r2SCAN+rVV10 gives Tl2CeAs2O6 (space group C2/m) a Bader volume averaged over Tl sites of 27.4 Å³, a Bader volume averaged over Ce sites of 15.9 Å³, a Bader volume averaged over As sites of 15.2 Å³ and a Bader volume averaged over O sites of 14.7 Å³.
r2SCAN gives La2Ni3PtGe4 (space group P-4m2) a net spin magnetisation including spin-orbit coupling of 0.79 μB per formula unit.